First-principles data

When the (110) surface of MnP-type ZrTe (Pnma) (8.3 Å film) is calculated with PET-MAD-S 1.6 (machine-learned potential), the specific surface energy is 1.16 J m⁻².
We ran PBEsol+D3(BJ) on Mg2Si3O8 (C2/m) and found that its hole effective mass mh* harmonically averaged over directions is 2.884 m_e.
When WRuNiSi3 (R3m) is calculated with GGA-PBEsol, the calculated minimum vertical band gap is 0.395 eV.
We ran r2SCAN meta-GGA on the (110) facet of NH4At (P-43m) (6.2 Å film) and found that its specific surface energy is 0.14 J m⁻².
We ran r2SCAN meta-GGA on the (11-20) facet of ordered In0.5Al0.5Sb0.5As0.5 (P3m1) (13.0 Å film) and found that its CBM depth below vacuum is 4.03 eV.
When the (110) facet of Y5RuCu4 (P4/mmm) (9.6 Å film) is calculated with HSE06 hybrid DFT, the calculated E_gap is 0.00 eV.
When a neutral missing Mg atom (VMg) (site 3 of 4) in ordered Mg0.875Zn0.125O (Pmmm) (32-atom cell) is calculated with DFT-LDA (remark: doubtful: the moment doesn't fit the electron count, so bands are partly filled on this k-mesh), the total spin magnetic moment of the cell is 1.261 μ_B and the highest spin moment of any atom is 0.178 μ_B.
We ran DFT-LDA on a neutral Y vacancy in Mg2YSnN (P4/mmm) (30-atom cell, from the pure elements) (remark: doubtful: it includes the strain energy of another functional's geometry) and found that its E_form is 4.84 eV.